Relaxed structures from a DFT study of Cr on Ta's site at the ⟨100⟩ edge dislocation in Ta (Im-3m)

They can include metastable forms and reference structures, such as a clean host or a free molecule. Learned potentials proposed many of the starting structures, and made any amorphous part.

The defect in the dipole's cell (CrTa407), relaxed in PBEsol with the first 198 atoms held:
408
Lattice="28.0768 0 0 0.112 27.8346 2.3206 0 0 9.2825" pbc="T T T"
Ta 1.74 1.215 2.318
Ta 12.309 1.242 2.318
Ta 5.327 1.472 2.318
Ta 8.729 1.502 2.318
Ta 17.715 3.101 2.318
Ta 21.093 3.052 2.319
Ta 24.468 3.122 2.318
Ta 14.313 3.249 2.318
Ta 27.883 3.274 2.318
Ta 3.347 3.497 2.319
Ta 10.697 3.538 2.317
Ta 7.019 3.828 2.317
Ta 16.106 5.436 2.319
Ta 19.435 5.353 2.319
Ta 22.764 5.365 2.319
Ta 26.097 5.458 2.318
Ta 1.37 5.593 2.318
Ta 12.763 5.572 2.317
Ta 4.778 5.749 2.321
Ta 9.258 5.774 2.313
Ta 17.836 7.697 2.318
Ta 21.106 7.659 2.319
Ta 24.381 7.711 2.319
Ta 14.589 7.81 2.318
Ta 27.636 7.831 2.318
Ta 2.739 8.019 2.319
Ta 11.427 8.005 2.315
Ta 5.71 8.284 2.317
Ta 8.484 8.375 2.315
Ta 0.963 10.323 2.319
Ta 13.211 10.316 2.317
Ta 4.005 10.595 2.318
Ta 10.188 10.617 2.316
Ta 7.082 10.804 2.316
Ta 5.515 13.109 2.318
Ta 8.672 13.114 2.316
Ta 3.933 15.4 2.317
Ta 10.266 15.406 2.318
Ta 7.101 15.495 2.317
Ta 5.497 17.825 2.317
Ta 8.721 17.83 2.318
Ta 7.118 20.176 2.318
Ta 5.461 22.47 2.318
Ta 8.789 22.482 2.318
Ta 3.756 24.713 2.319
Ta 10.51 24.734 2.319
Ta 7.131 24.783 2.318
Ta 1.984 26.882 2.318
Ta 12.273 26.921 2.318
Ta 5.442 27.041 2.318
Ta 8.841 27.06 2.318
Ta 14.161 1.058 4.639
Ta 28.016 1.079 4.639
Ta 3.553 1.359 4.638
Ta 10.469 1.425 4.638
Ta 7.043 1.525 4.638
Ta 19.401 3.06 4.639
Ta 22.783 3.075 4.639
Ta 16.023 3.164 4.639
Ta 26.164 3.188 4.639
Ta 1.551 3.376 4.639
Ta 12.562 3.352 4.638
Ta 5.207 3.688 4.639
Ta 8.789 3.801 4.638
Ta 21.1 5.344 4.639
Ta 17.769 5.387 4.64
Ta 24.431 5.407 4.639
Ta 14.436 5.5 4.639
Ta 27.765 5.52 4.638
Ta 11.097 5.629 4.637
Ta 3.053 5.663 4.64
Ta 6.778 5.936 4.645
Ta 16.206 7.748 4.639
Ta 19.47 7.666 4.639
Ta 22.744 7.674 4.64
Ta 26.014 7.767 4.639
Ta 1.161 7.909 4.639
Ta 12.992 7.902 4.637
Ta 4.266 8.111 4.638
Ta 9.918 8.076 4.635
Ta 7.119 8.6 4.637
Ta 2.487 10.444 4.639
Ta 11.692 10.442 4.636
Ta 5.509 10.768 4.638
Ta 8.679 10.779 4.637
Ta 3.943 13.016 4.638
Ta 10.246 13.026 4.637
Ta 7.096 13.143 4.637
Ta 5.514 15.464 4.637
Ta 8.687 15.472 4.638
Ta 7.109 17.841 4.638
Ta 5.48 20.161 4.638
Ta 8.754 20.169 4.639
Ta 7.124 22.491 4.639
Ta 5.441 24.76 4.639
Ta 8.823 24.775 4.639
Ta 3.726 26.98 4.638
Ta 10.546 27.007 4.639
Ta 7.143 27.07 4.639
Ta 1.74 1.215 6.959
Ta 12.309 1.242 6.959
Ta 5.327 1.472 6.959
Ta 8.729 1.501 6.959
Ta 17.715 3.101 6.96
Ta 21.093 3.052 6.96
Ta 24.468 3.122 6.959
Ta 14.313 3.249 6.96
Ta 27.883 3.274 6.959
Ta 3.347 3.497 6.96
Ta 10.697 3.538 6.958
Ta 7.019 3.828 6.959
Ta 16.106 5.436 6.96
Ta 19.435 5.353 6.96
Ta 22.764 5.365 6.96
Ta 26.097 5.458 6.959
Ta 1.37 5.593 6.959
Ta 12.763 5.572 6.958
Ta 4.778 5.749 6.962
Ta 9.258 5.774 6.954
Ta 17.836 7.697 6.96
Ta 21.106 7.659 6.961
Ta 24.381 7.711 6.96
Ta 14.589 7.81 6.959
Ta 27.636 7.831 6.959
Ta 2.739 8.019 6.96
Ta 11.427 8.005 6.956
Ta 5.71 8.284 6.958
Ta 8.484 8.375 6.956
Ta 0.963 10.323 6.96
Ta 13.211 10.316 6.958
Ta 4.005 10.595 6.959
Ta 10.188 10.617 6.957
Ta 7.082 10.804 6.958
Ta 5.515 13.109 6.959
Ta 8.672 13.114 6.957
Ta 3.933 15.4 6.958
Ta 10.266 15.406 6.959
Ta 7.101 15.495 6.958
Ta 5.497 17.825 6.958
Ta 8.721 17.83 6.959
Ta 7.118 20.176 6.959
Ta 5.461 22.47 6.96
Ta 8.789 22.482 6.959
Ta 3.756 24.713 6.96
Ta 10.51 24.734 6.96
Ta 7.131 24.783 6.959
Ta 1.984 26.882 6.959
Ta 12.273 26.921 6.959
Ta 5.442 27.041 6.959
Ta 8.841 27.06 6.96
Ta 14.162 1.058 9.28
Ta 28.016 1.079 9.28
Ta 3.553 1.359 9.279
Ta 10.469 1.425 9.279
Ta 7.043 1.525 9.279
Ta 19.401 3.06 9.28
Ta 22.783 3.075 9.28
Ta 16.023 3.164 9.28
Ta 26.164 3.188 9.28
Ta 1.551 3.376 9.28
Ta 12.562 3.352 9.279
Ta 5.206 3.688 9.28
Ta 8.789 3.801 9.279
Ta 21.1 5.343 9.28
Ta 17.769 5.387 9.281
Ta 24.431 5.407 9.279
Ta 14.436 5.5 9.28
Ta 27.765 5.52 9.279
Ta 11.097 5.629 9.277
Ta 3.053 5.663 9.281
Ta 6.778 5.936 9.285
Ta 16.206 7.748 9.28
Ta 19.47 7.666 9.28
Ta 22.744 7.674 9.281
Ta 26.014 7.767 9.28
Ta 1.161 7.909 9.28
Ta 12.992 7.902 9.277
Ta 4.266 8.111 9.279
Ta 9.918 8.076 9.276
Ta 7.119 8.6 9.277
Ta 2.487 10.444 9.28
Ta 11.692 10.442 9.277
Ta 5.509 10.768 9.279
Ta 8.679 10.779 9.277
Ta 3.943 13.016 9.279
Ta 10.246 13.026 9.278
Ta 7.096 13.143 9.278
Ta 5.514 15.464 9.278
Ta 8.687 15.472 9.279
Ta 7.109 17.841 9.278
Ta 5.48 20.161 9.279
Ta 8.754 20.169 9.28
Ta 7.125 22.491 9.279
Ta 5.441 24.76 9.28
Ta 8.823 24.775 9.28
Ta 3.726 26.98 9.279
Ta 10.546 27.007 9.279
Ta 7.143 27.07 9.279
Ta 19.797 19.487 2.215
Ta 22.486 19.528 2.23
Ta 19.387 0.775 2.318
Ta 22.782 0.79 2.319
Ta 15.951 0.915 2.319
Ta 26.234 0.947 2.319
Ta 19.503 10.009 2.318
Ta 22.726 10.013 2.32
Ta 16.317 10.121 2.317
Ta 25.92 10.13 2.32
Ta 21.123 12.347 2.319
Ta 17.959 12.437 2.318
Ta 24.29 12.441 2.318
Ta 14.856 12.643 2.318
Ta 27.402 12.644 2.318
Ta 2.403 12.883 2.318
Ta 11.789 12.892 2.318
Ta 19.554 14.733 2.318
Ta 22.709 14.733 2.318
Ta 16.45 14.957 2.316
Ta 25.815 14.958 2.316
Ta 0.816 15.197 2.319
Ta 13.38 15.203 2.318
Ta 21.142 17.033 2.32
Ta 18.058 17.24 2.312
Ta 24.212 17.245 2.311
Ta 15.028 17.525 2.321
Ta 27.253 17.517 2.319
Ta 2.299 17.709 2.319
Ta 11.913 17.718 2.321
Ta 16.821 19.83 2.326
Ta 25.47 19.818 2.323
Ta 0.584 20.006 2.321
Ta 13.644 20.023 2.32
Ta 3.842 20.124 2.319
Ta 10.39 20.137 2.318
Ta 23.409 22.065 2.292
Ta 26.847 22.237 2.321
Ta 15.47 22.256 2.316
Ta 2.124 22.377 2.321
Ta 12.122 22.397 2.319
Ta 21.196 23.994 2.306
Ta 17.527 24.295 2.317
Ta 24.85 24.316 2.308
Ta 0.335 24.56 2.321
Ta 13.917 24.584 2.318
Ta 19.497 26.329 2.316
Ta 22.892 26.348 2.312
Ta 15.916 26.591 2.318
Ta 26.469 26.61 2.316
Ta 18.967 22.055 2.35
Ta 17.679 0.828 4.64
Ta 21.083 0.76 4.643
Ta 24.495 0.851 4.643
Ta 17.903 10.049 4.639
Ta 21.114 9.996 4.641
Ta 24.33 10.058 4.641
Ta 14.752 10.211 4.638
Ta 27.493 10.219 4.64
Ta 19.538 12.369 4.64
Ta 22.709 12.372 4.641
Ta 16.4 12.528 4.639
Ta 25.854 12.531 4.639
Ta 0.864 12.764 4.639
Ta 13.319 12.762 4.638
Ta 21.129 14.704 4.641
Ta 17.985 14.824 4.641
Ta 24.279 14.826 4.639
Ta 14.921 15.086 4.639
Ta 27.35 15.082 4.64
Ta 2.364 15.31 4.638
Ta 11.835 15.317 4.639
Ta 19.555 17.078 4.64
Ta 22.711 17.079 4.639
Ta 16.561 17.412 4.641
Ta 25.716 17.405 4.639
Ta 0.721 17.622 4.639
Ta 13.488 17.631 4.64
Ta 3.892 17.779 4.637
Ta 10.324 17.789 4.639
Ta 21.11 19.266 4.641
Ta 23.906 19.738 4.64
Ta 18.368 19.77 4.642
Ta 15.247 19.936 4.641
Ta 27.047 19.928 4.639
Ta 2.206 20.069 4.639
Ta 12.022 20.084 4.639
Ta 21.402 21.914 4.632
Ta 17.131 22.194 4.641
Ta 25.151 22.163 4.638
Ta 0.45 22.314 4.64
Ta 13.793 22.33 4.639
Ta 3.791 22.428 4.639
Ta 10.458 22.447 4.638
Ta 19.434 24.05 4.64
Ta 23.006 24.13 4.64
Ta 15.667 24.479 4.64
Ta 26.65 24.452 4.639
Ta 2.056 24.647 4.639
Ta 12.204 24.669 4.639
Ta 21.187 26.312 4.64
Ta 17.752 26.413 4.64
Ta 24.658 26.462 4.64
Ta 0.198 26.751 4.639
Ta 14.064 26.773 4.639
Ta 18.969 22.055 6.936
Ta 19.383 0.774 6.96
Ta 22.786 0.788 6.96
Ta 15.95 0.913 6.96
Ta 26.232 0.945 6.96
Ta 19.503 10.009 6.961
Ta 22.726 10.013 6.962
Ta 16.317 10.121 6.959
Ta 25.92 10.13 6.961
Ta 21.123 12.347 6.962
Ta 17.959 12.437 6.961
Ta 24.291 12.44 6.963
Ta 14.855 12.643 6.959
Ta 27.401 12.644 6.96
Ta 2.402 12.883 6.958
Ta 11.789 12.892 6.958
Ta 19.554 14.732 6.964
Ta 22.709 14.733 6.961
Ta 16.449 14.956 6.964
Ta 25.815 14.958 6.963
Ta 0.816 15.197 6.96
Ta 13.38 15.202 6.96
Ta 21.142 17.032 6.961
Ta 18.057 17.24 6.97
Ta 24.211 17.245 6.967
Ta 15.028 17.525 6.96
Ta 27.253 17.517 6.959
Ta 2.299 17.709 6.956
Ta 11.914 17.718 6.959
Ta 16.822 19.831 6.959
Ta 25.471 19.818 6.954
Ta 0.584 20.006 6.958
Ta 13.644 20.023 6.959
Ta 3.842 20.124 6.958
Ta 10.39 20.137 6.959
Ta 23.407 22.064 6.981
Ta 26.847 22.237 6.958
Ta 15.469 22.256 6.964
Ta 2.125 22.378 6.959
Ta 12.122 22.396 6.959
Ta 21.196 23.995 6.974
Ta 17.528 24.295 6.963
Ta 24.849 24.316 6.97
Ta 0.335 24.561 6.958
Ta 13.917 24.584 6.959
Ta 19.497 26.329 6.963
Ta 22.891 26.348 6.968
Ta 15.916 26.591 6.961
Ta 26.469 26.61 6.963
Ta 19.795 19.486 7.07
Ta 22.484 19.528 7.051
Ta 17.679 0.828 9.28
Ta 21.084 0.76 9.278
Ta 24.495 0.851 9.279
Ta 21.114 9.997 9.282
Ta 17.902 10.051 9.28
Ta 24.329 10.059 9.282
Ta 14.751 10.211 9.28
Ta 27.494 10.219 9.281
Ta 19.536 12.372 9.281
Ta 22.711 12.377 9.282
Ta 16.399 12.53 9.28
Ta 25.855 12.533 9.281
Ta 0.866 12.763 9.28
Ta 13.317 12.761 9.279
Ta 21.13 14.708 9.282
Ta 17.997 14.839 9.282
Ta 24.267 14.841 9.281
Ta 14.917 15.08 9.28
Ta 27.352 15.078 9.281
Ta 2.366 15.309 9.279
Ta 11.832 15.316 9.28
Ta 19.593 17.13 9.282
Ta 22.681 17.134 9.28
Ta 16.542 17.395 9.283
Ta 25.735 17.39 9.28
Ta 0.729 17.62 9.28
Ta 13.48 17.628 9.281
Ta 3.892 17.78 9.278
Ta 10.325 17.79 9.28
Cr 21.141 19.124 9.282
Ta 23.964 19.734 9.279
Ta 18.328 19.751 9.284
Ta 15.244 19.935 9.283
Ta 27.06 19.923 9.28
Ta 2.208 20.069 9.28
Ta 12.024 20.086 9.28
Ta 21.212 21.659 9.278
Ta 17.152 22.192 9.282
Ta 25.186 22.17 9.279
Ta 0.459 22.313 9.281
Ta 13.793 22.332 9.28
Ta 3.79 22.427 9.281
Ta 10.458 22.447 9.279
Ta 19.433 24.015 9.281
Ta 22.944 24.054 9.281
Ta 15.675 24.472 9.281
Ta 26.674 24.458 9.28
Ta 2.057 24.647 9.281
Ta 12.205 24.669 9.28
Ta 21.186 26.282 9.281
Ta 17.755 26.41 9.281
Ta 24.646 26.442 9.281
Ta 0.206 26.755 9.28
Ta 14.064 26.773 9.28

The defect in the dipole's cell (CrTa407), relaxed in PBEsol with the first 200 atoms held:
408
Lattice="28.0768 0 0 0.112 27.8346 2.3206 0 0 9.2825" pbc="T T T"
Ta 26.24 0.953 2.319
Ta 1.74 1.215 2.318
Ta 12.309 1.242 2.318
Ta 5.327 1.472 2.318
Ta 8.729 1.502 2.318
Ta 17.715 3.101 2.318
Ta 21.093 3.052 2.319
Ta 24.468 3.122 2.318
Ta 14.313 3.249 2.318
Ta 27.883 3.274 2.318
Ta 3.347 3.497 2.319
Ta 10.697 3.538 2.317
Ta 7.019 3.828 2.317
Ta 16.106 5.436 2.319
Ta 19.435 5.353 2.319
Ta 22.764 5.365 2.319
Ta 26.097 5.458 2.318
Ta 1.37 5.593 2.318
Ta 12.763 5.572 2.317
Ta 4.778 5.749 2.321
Ta 9.258 5.774 2.313
Ta 17.836 7.697 2.318
Ta 21.106 7.659 2.319
Ta 24.381 7.711 2.319
Ta 14.589 7.81 2.318
Ta 27.636 7.831 2.318
Ta 2.739 8.019 2.319
Ta 11.427 8.005 2.315
Ta 5.71 8.284 2.317
Ta 8.484 8.375 2.315
Ta 0.963 10.323 2.319
Ta 4.005 10.595 2.318
Ta 10.188 10.617 2.316
Ta 7.082 10.804 2.316
Ta 2.404 12.882 2.318
Ta 5.515 13.109 2.318
Ta 8.672 13.114 2.316
Ta 3.933 15.4 2.317
Ta 7.101 15.495 2.317
Ta 5.497 17.825 2.317
Ta 3.844 20.124 2.318
Ta 7.118 20.176 2.318
Ta 5.461 22.47 2.318
Ta 3.756 24.713 2.319
Ta 7.131 24.783 2.318
Ta 1.984 26.882 2.318
Ta 5.442 27.041 2.318
Ta 8.841 27.06 2.318
Ta 28.016 1.079 4.639
Ta 3.553 1.359 4.638
Ta 10.469 1.425 4.638
Ta 7.043 1.525 4.638
Ta 19.401 3.06 4.639
Ta 22.783 3.075 4.639
Ta 16.023 3.164 4.639
Ta 26.164 3.188 4.639
Ta 1.551 3.376 4.639
Ta 12.562 3.352 4.638
Ta 5.207 3.688 4.639
Ta 8.789 3.801 4.638
Ta 21.1 5.344 4.639
Ta 17.769 5.387 4.64
Ta 24.431 5.407 4.639
Ta 14.436 5.5 4.639
Ta 27.765 5.52 4.638
Ta 11.097 5.629 4.637
Ta 3.053 5.663 4.64
Ta 6.778 5.936 4.645
Ta 16.206 7.748 4.639
Ta 19.47 7.666 4.639
Ta 22.744 7.674 4.64
Ta 26.014 7.767 4.639
Ta 1.161 7.909 4.639
Ta 12.992 7.902 4.637
Ta 4.266 8.111 4.638
Ta 9.918 8.076 4.635
Ta 7.119 8.6 4.637
Ta 27.495 10.216 4.64
Ta 2.487 10.444 4.639
Ta 11.692 10.442 4.636
Ta 5.509 10.768 4.638
Ta 8.679 10.779 4.637
Ta 0.867 12.76 4.639
Ta 3.943 13.016 4.638
Ta 7.096 13.143 4.637
Ta 2.367 15.309 4.639
Ta 5.514 15.464 4.637
Ta 8.687 15.472 4.638
Ta 3.894 17.779 4.637
Ta 7.109 17.841 4.638
Ta 5.48 20.161 4.638
Ta 3.793 22.427 4.64
Ta 7.124 22.491 4.639
Ta 2.06 24.647 4.64
Ta 5.441 24.76 4.639
Ta 8.823 24.775 4.639
Ta 0.208 26.756 4.639
Ta 3.726 26.98 4.638
Ta 10.546 27.007 4.639
Ta 7.143 27.07 4.639
Ta 26.24 0.953 6.96
Ta 1.74 1.215 6.959
Ta 12.309 1.242 6.959
Ta 5.327 1.472 6.959
Ta 8.729 1.501 6.959
Ta 17.715 3.101 6.96
Ta 21.093 3.052 6.96
Ta 24.468 3.122 6.959
Ta 14.313 3.249 6.96
Ta 27.883 3.274 6.959
Ta 3.347 3.497 6.96
Ta 10.697 3.538 6.958
Ta 7.019 3.828 6.959
Ta 16.106 5.436 6.96
Ta 19.435 5.353 6.96
Ta 22.764 5.365 6.96
Ta 26.097 5.458 6.959
Ta 1.37 5.593 6.959
Ta 12.763 5.572 6.958
Ta 4.778 5.749 6.962
Ta 9.258 5.774 6.954
Ta 17.836 7.697 6.96
Ta 21.106 7.659 6.961
Ta 24.381 7.711 6.96
Ta 14.589 7.81 6.959
Ta 27.636 7.831 6.959
Ta 2.739 8.019 6.96
Ta 11.427 8.005 6.956
Ta 5.71 8.284 6.958
Ta 8.484 8.375 6.956
Ta 0.963 10.323 6.96
Ta 4.005 10.595 6.959
Ta 10.188 10.617 6.957
Ta 7.082 10.804 6.958
Ta 2.404 12.882 6.959
Ta 5.515 13.109 6.959
Ta 8.672 13.114 6.957
Ta 3.933 15.4 6.958
Ta 7.101 15.495 6.958
Ta 5.497 17.825 6.958
Ta 3.844 20.124 6.959
Ta 7.118 20.176 6.959
Ta 5.461 22.47 6.96
Ta 3.756 24.713 6.96
Ta 7.131 24.783 6.959
Ta 1.984 26.882 6.959
Ta 5.442 27.041 6.959
Ta 8.841 27.06 6.96
Ta 28.016 1.079 9.28
Ta 3.553 1.359 9.279
Ta 10.469 1.425 9.279
Ta 7.043 1.525 9.279
Ta 19.401 3.06 9.28
Ta 22.783 3.075 9.28
Ta 16.023 3.164 9.28
Ta 26.164 3.188 9.28
Ta 1.551 3.376 9.28
Ta 12.562 3.352 9.279
Ta 5.206 3.688 9.28
Ta 8.789 3.801 9.279
Ta 21.1 5.343 9.28
Ta 17.769 5.387 9.281
Ta 24.431 5.407 9.279
Ta 14.436 5.5 9.28
Ta 27.765 5.52 9.279
Ta 11.097 5.629 9.277
Ta 3.053 5.663 9.281
Ta 6.778 5.936 9.285
Ta 16.206 7.748 9.28
Ta 19.47 7.666 9.28
Ta 22.744 7.674 9.281
Ta 26.014 7.767 9.28
Ta 1.161 7.909 9.28
Ta 12.992 7.902 9.277
Ta 4.266 8.111 9.279
Ta 9.918 8.076 9.276
Ta 7.119 8.6 9.277
Ta 27.495 10.216 9.28
Ta 2.487 10.444 9.28
Ta 11.692 10.442 9.277
Ta 5.509 10.768 9.279
Ta 8.679 10.779 9.277
Ta 0.867 12.76 9.28
Ta 3.943 13.016 9.279
Ta 7.096 13.143 9.278
Ta 2.367 15.309 9.279
Ta 5.514 15.464 9.278
Ta 8.687 15.472 9.279
Ta 3.894 17.779 9.278
Ta 7.109 17.841 9.278
Ta 5.48 20.161 9.279
Ta 3.793 22.427 9.28
Ta 7.125 22.491 9.279
Ta 2.06 24.647 9.28
Ta 5.441 24.76 9.28
Ta 8.823 24.775 9.28
Ta 0.208 26.756 9.28
Ta 3.726 26.98 9.279
Ta 10.546 27.007 9.279
Ta 7.143 27.07 9.279
Ta 19.378 0.768 2.313
Ta 22.781 0.798 2.318
Ta 15.957 0.904 2.313
Ta 19.507 10.006 2.319
Ta 22.73 10.016 2.32
Ta 16.318 10.115 2.318
Ta 25.922 10.133 2.32
Ta 13.21 10.315 2.317
Ta 21.127 12.348 2.32
Ta 17.959 12.422 2.319
Ta 24.29 12.453 2.32
Ta 14.847 12.632 2.317
Ta 27.4 12.65 2.319
Ta 11.784 12.892 2.317
Ta 19.549 14.717 2.319
Ta 22.695 14.764 2.319
Ta 16.434 14.937 2.319
Ta 25.804 14.971 2.319
Ta 0.813 15.197 2.318
Ta 13.371 15.201 2.318
Ta 10.263 15.407 2.318
Ta 21.103 17.063 2.319
Ta 18.015 17.216 2.319
Ta 24.186 17.277 2.318
Ta 14.999 17.521 2.32
Ta 27.242 17.514 2.318
Ta 2.297 17.707 2.317
Ta 11.9 17.721 2.318
Ta 8.721 17.832 2.318
Cr 19.534 19.136 2.32
Ta 22.409 19.605 2.318
Ta 25.454 19.829 2.319
Ta 16.789 19.887 2.321
Ta 0.58 19.997 2.319
Ta 13.626 20.019 2.319
Ta 10.386 20.143 2.318
Ta 19.752 21.62 2.321
Ta 23.401 22.086 2.318
Ta 26.85 22.236 2.319
Ta 15.406 22.286 2.32
Ta 2.126 22.372 2.319
Ta 12.115 22.399 2.318
Ta 8.792 22.485 2.317
Ta 21.256 24.011 2.319
Ta 17.745 24.064 2.319
Ta 24.877 24.33 2.318
Ta 0.343 24.558 2.319
Ta 13.892 24.599 2.318
Ta 10.513 24.736 2.318
Ta 19.487 26.291 2.319
Ta 22.907 26.374 2.319
Ta 15.999 26.496 2.319
Ta 26.492 26.623 2.319
Ta 12.273 26.926 2.317
Ta 20.977 19.346 4.513
Ta 17.677 0.824 4.639
Ta 21.076 0.767 4.64
Ta 24.496 0.861 4.64
Ta 14.176 1.044 4.639
Ta 17.905 10.044 4.639
Ta 21.119 9.997 4.641
Ta 24.331 10.065 4.641
Ta 14.75 10.206 4.638
Ta 19.54 12.362 4.641
Ta 22.713 12.385 4.64
Ta 16.394 12.515 4.637
Ta 25.852 12.541 4.64
Ta 13.312 12.757 4.638
Ta 10.244 13.027 4.637
Ta 21.128 14.704 4.639
Ta 17.976 14.795 4.643
Ta 24.262 14.851 4.637
Ta 14.902 15.073 4.638
Ta 27.344 15.082 4.638
Ta 11.825 15.316 4.638
Ta 19.535 17.05 4.647
Ta 22.668 17.129 4.634
Ta 16.511 17.375 4.642
Ta 25.703 17.405 4.636
Ta 0.716 17.618 4.639
Ta 13.469 17.635 4.637
Ta 10.322 17.793 4.641
Ta 18.28 19.681 4.583
Ta 23.907 19.724 4.637
Ta 15.239 19.935 4.638
Ta 27.047 19.922 4.638
Ta 2.208 20.063 4.638
Ta 12.021 20.097 4.64
Ta 8.754 20.171 4.639
Ta 17.202 22.177 4.573
Ta 25.169 22.16 4.633
Ta 0.459 22.306 4.638
Ta 13.796 22.336 4.649
Ta 10.457 22.455 4.641
Ta 19.474 24.004 4.626
Ta 23.069 24.192 4.641
Ta 15.726 24.443 4.619
Ta 26.679 24.456 4.636
Ta 12.211 24.674 4.644
Ta 21.176 26.313 4.643
Ta 17.773 26.38 4.624
Ta 24.692 26.493 4.64
Ta 14.099 26.756 4.632
Ta 21.581 21.933 4.783
Ta 19.378 0.769 6.965
Ta 22.781 0.798 6.961
Ta 15.957 0.904 6.966
Ta 19.508 10.007 6.96
Ta 22.729 10.016 6.962
Ta 16.316 10.114 6.958
Ta 25.92 10.133 6.961
Ta 13.21 10.316 6.958
Ta 17.96 12.421 6.96
Ta 21.126 12.352 6.961
Ta 24.289 12.452 6.961
Ta 14.85 12.633 6.959
Ta 27.399 12.649 6.96
Ta 11.784 12.891 6.958
Ta 19.553 14.728 6.961
Ta 22.704 14.757 6.959
Ta 16.427 14.931 6.96
Ta 25.802 14.97 6.96
Ta 0.81 15.199 6.96
Ta 13.368 15.199 6.959
Ta 10.266 15.409 6.959
Ta 21.135 17.057 6.96
Ta 18.019 17.2 6.96
Ta 24.174 17.28 6.959
Ta 15.007 17.521 6.961
Ta 27.234 17.517 6.96
Ta 2.296 17.706 6.958
Ta 11.909 17.723 6.96
Ta 8.722 17.832 6.959
Ta 19.708 19.424 6.961
Ta 22.426 19.605 6.96
Ta 16.816 19.84 6.962
Ta 25.464 19.821 6.96
Ta 0.583 19.995 6.96
Ta 13.651 20.034 6.961
Ta 10.394 20.143 6.959
Ta 19.008 22.035 6.965
Ta 23.521 22.088 6.959
Ta 26.862 22.232 6.96
Ta 15.497 22.265 6.96
Ta 2.126 22.371 6.96
Ta 12.136 22.404 6.959
Ta 8.793 22.485 6.958
Ta 21.2 24.042 6.961
Ta 17.555 24.255 6.96
Ta 24.926 24.361 6.96
Ta 0.346 24.557 6.96
Ta 13.952 24.58 6.959
Ta 10.52 24.737 6.959
Ta 19.475 26.338 6.959
Ta 22.911 26.373 6.96
Ta 15.951 26.565 6.96
Ta 26.501 26.628 6.96
Ta 12.293 26.917 6.958
Ta 21.582 21.932 9.135
Ta 17.67 0.815 9.281
Ta 21.081 0.763 9.281
Ta 24.498 0.858 9.281
Ta 14.187 1.032 9.281
Ta 17.905 10.045 9.279
Ta 21.119 9.997 9.282
Ta 24.331 10.065 9.282
Ta 14.75 10.207 9.28
Ta 19.54 12.362 9.28
Ta 22.713 12.385 9.283
Ta 16.394 12.515 9.281
Ta 25.852 12.541 9.28
Ta 13.311 12.757 9.279
Ta 10.245 13.027 9.278
Ta 21.128 14.704 9.281
Ta 17.975 14.796 9.278
Ta 24.262 14.851 9.283
Ta 14.902 15.073 9.281
Ta 27.345 15.083 9.281
Ta 11.825 15.316 9.281
Ta 19.535 17.05 9.274
Ta 22.667 17.128 9.284
Ta 16.511 17.376 9.279
Ta 25.703 17.405 9.283
Ta 0.717 17.618 9.279
Ta 13.469 17.635 9.282
Ta 10.321 17.793 9.278
Ta 18.28 19.683 9.34
Ta 23.907 19.724 9.282
Ta 15.24 19.935 9.284
Ta 27.046 19.922 9.282
Ta 2.208 20.063 9.281
Ta 12.019 20.097 9.278
Ta 8.754 20.171 9.277
Ta 25.168 22.16 9.288
Ta 0.46 22.307 9.282
Ta 13.795 22.336 9.27
Ta 10.457 22.455 9.276
Ta 19.474 24.005 9.294
Ta 23.068 24.192 9.279
Ta 15.725 24.444 9.3
Ta 26.68 24.456 9.284
Ta 12.211 24.674 9.274
Ta 21.176 26.313 9.276
Ta 17.772 26.381 9.296
Ta 24.693 26.493 9.281
Ta 14.099 26.757 9.286
Ta 20.975 19.345 9.407
Ta 17.199 22.178 9.35
